Within r2SCAN meta-GGA, titanium tin phosphide (Ti5Sn3P) (space group No. 193) is found to have a number of 3d electrons per titanium atom in filled states of 3.0, an E_F-referenced center of mass of the occupied Ti 3d partial DOS of -1.66 eV, a number of 5s electrons per tin atom in filled states of 1.4, an E_F-referenced center of mass of the occupied Sn 5s partial DOS of -7.99 eV, a number of 5p electrons per tin atom in filled states of 3.1 and an E_F-referenced center of mass of the occupied Sn 5p partial DOS of -2.96 eV.

intermetallic LaTaSn (space group No. 129) was studied in r2SCAN meta-GGA, where its magnetic moment on the lanthanum atom equals 0.23 Bohr magnetons and its magnetic moment on the tantalum atom equals -0.04 Bohr magnetons.

BaPd(SO4)2 (space group No. 12) was studied in r2SCAN meta-GGA, where its n-type DOS effective mass equals 12 m₀, its CB effective density of states at room temperature equals 1e+21 per cm³, its energy separation to the next conduction band equals 4.61 eV, its hole effective mass equals 5.5 m₀, its valence-band density-of-states effective mass equals 13 m₀ and its effective density of states for holes at room temperature equals 1.1e+21 per cm³.

lithium praseodymium germanide (LiPr4Ge4) (space group No. 62) was studied in r2SCAN meta-GGA, where its Pr 5d PDOS at E_F (states/eV/Pr atom) equals 0.74, its Ge 4s PDOS at E_F (states/eV/Ge atom) equals 0.006 and its Ge 4p PDOS at E_F (states/eV/Ge atom) equals 0.14.

barium bismuth gold selenide (BaBiAuSe3) (space group No. 11) was studied in r2SCAN+SOC, where its valence-band spin splitting Δ_v equals 0.00 meV, its linear-in-k valence-band spin-splitting parameter equals 0.00 eV Å, its spin splitting of the conduction band equals 0.00 meV and its conduction band spin splitting parameter α_c equals 0.00 eV Å.

lanthanum gold aluminum germanide (LaAuAl4Ge2) (space group No. 166) was studied in r2SCAN meta-GGA, where its electric field gradient (EFG) V_zz at lanthanum nuclei equals 1.07 ×10²¹ V/m², its lanthanum electric field gradient (EFG) asymmetry parameter equals 0.00, its absolute value of eQV_zz/h at the lanthanum nucleus equals 5.35 MHz, its highest ν_NQR(La) equals 1.15 MHz, its electric field gradient (EFG) V_zz at germanium nuclei equals -3.67 ×10²¹ V/m² and its germanium electric field gradient (EFG) asymmetry parameter equals 0.00.

Within r2SCAN+U, Li4NiFeO6 (space group C2) is found to have an avg. Bader charge (Li) of 0.90 e, an avg. Bader charge (Ni) of 1.53 e, an avg. Bader charge (Fe) of 1.82 e and an avg. Bader charge (O) of -1.16 e.

LaYPdGa (space group Amm2) was studied in r2SCAN meta-GGA, where its La 5d PDOS at E_F (states/eV/La atom) equals 0.84, its La 4f PDOS at E_F (states/eV/La atom) equals 0.087, its Y 4d PDOS at E_F (states/eV/Y atom) equals 0.74, its Pd 4d PDOS at E_F (states/eV/Pd atom) equals 0.17, its Ga 4s PDOS at E_F (states/eV/Ga atom) equals 0.011 and its Ga 4p PDOS at E_F (states/eV/Ga atom) equals 0.56.

Within r2SCAN meta-GGA, intermetallic Mg5PdGa4 (space group No. 123) is found to have an unscreened free-carrier plasma energy ħω_p of 8.21 eV, a smallest principal value of unscreened ħω_p of 7.04 eV, a first (lowest) plasmon energy of 13.03 eV, a localised surface plasmon Q factor (−ε_1/ε_2) for 633 nm light of 3.7, an opaque-surface solar absorptance α_sol of 14 % and a luminous transmittance T_lum for a 10 nm thin film of 33 %.

intermetallic YScInAl (space group No. 99) was studied in r2SCAN meta-GGA, where its formation energy per atom equals -0.49 eV atom⁻¹.

ScUO4 (space group P21/c) was studied in HSE06 hybrid DFT, where its calculated band gap E_g equals 3.60 eV.

Within HSE06 hybrid DFT, sodium thallium plutonium oxide (Na2Tl3PuO6) (space group No. 12) is found to have a calculated band gap E_g of 1.99 eV.

intermetallic Sc4AuZn3 (space group No. 123) was studied in r2SCAN meta-GGA, where its avg. Bader charge (Sc) equals 1.51 e, its avg. Bader charge (Au) equals -2.18 e and its avg. Bader charge (Zn) equals -1.29 e.

Within r2SCAN meta-GGA, Rh2InAl (space group P4/mmm) is found to have a reflectance at 450 nm of 47 %, a reflectance at 550 nm of 48 %, a reflectance at 633 nm of 51 % and a reflectance at 650 nm of 52 %.

intermetallic La2CuAu (space group No. 38) was studied in r2SCAN meta-GGA, where its L* value equals 81, its a* value equals 1, its CIELAB b* (+ yellow, − blue) equals 18 and its C* equals 18.

Within r2SCAN+U, rubidium beryllium chromium fluoride (RbBe2CrF8) (space group No. 148) is found to have a number of 4p electrons per rubidium atom in filled states of 6.0, a normalized first moment of the occupied Rb 4p projected density of states about the VBM of -7.31 eV, a number of 3d electrons per chromium atom in filled states of 3.8, a normalized first moment of the occupied Cr 3d projected density of states about the VBM of -1.93 eV, a number of 2p electrons per fluorine atom in filled states of 5.6 and a normalized first moment of the occupied F 2p projected density of states about the VBM of -3.23 eV.

Within HSE06 hybrid DFT, potassium silver lead chloride (K3Ag2PbCl9) (space group No. 164) is found to have a calculated band gap including spin-orbit coupling of 0.00 eV.

Within r2SCAN meta-GGA, Zr3Cu4Sn2 (space group P-62m) is found to have an interband ε_2 at 0.5 eV of 35, an interband ε_2 at 0.75 eV of 30, an interband ε_2 at 1 eV of 25, an interband ε_2 at 1.25 eV of 24, an interband ε_2 at 1.5 eV of 30 and an interband ε_2 at 2 eV of 22.

KMoO(PO4)Cl (space group No. 129) was studied in r2SCAN+U shifted to the HSE06 gap, where its direct absorption edge (α = 1 μm⁻¹) equals 2.95 eV, its calculated E_onset − E_g equals 0.09 eV, its direct absorption edge (α = 10 μm⁻¹) equals 4.59 eV, its absorption coefficient at 589 nm from direct transitions equals 0.00 per μm and its ideal solar cell efficiency for a 0.5 μm thick absorber with direct absorption only equals 3.0 %.

calcium yttrium aluminum oxide (CaYAl3O7) (space group No. 35) was studied in r2SCAN meta-GGA, where its convex hull distance ΔE_hull equals 34 meV/atom, its cohesive energy (E_coh) equals 6.50 eV atom⁻¹ and its density equals 3.59 g/cc.

Within r2SCAN meta-GGA, hafnium niobium tin carbide (HfNb3Sn2C2) (space group No. 156) is found to have an electric field gradient (EFG) V_zz at hafnium nuclei of 10.5 ×10²¹ V/m², a hafnium electric field gradient (EFG) asymmetry parameter of 0.00, an absolute value of eQV_zz/h at the hafnium nucleus of 857 MHz and a highest ν_NQR(Hf) of 184 MHz.

magnesium protactinium nitride (Mg5PaN5) (space group No. 12) was studied in r2SCAN meta-GGA, where its convex hull distance ΔE_hull equals 69 meV/atom, its cohesive energy (E_coh) equals 4.66 eV atom⁻¹, its density equals 4.95 g/cc and its energy of formation including the spin-orbit interaction equals -1.138 eV atom⁻¹.

Within r2SCAN+U, FeCrO3 (space group R-3) is found to have a magnetic moment of 0.40 μB/atom.

Within r2SCAN meta-GGA, Sc6Mg5Ge (space group Cmmm) is found to have an electric field gradient (EFG) V_zz at germanium nuclei of -2.00 ×10²¹ V/m², a germanium electric field gradient (EFG) asymmetry parameter of 0.84, an absolute value of eQV_zz/h at the germanium nucleus of 9.49 MHz and a highest ν_NQR(Ge) of 1.49 MHz.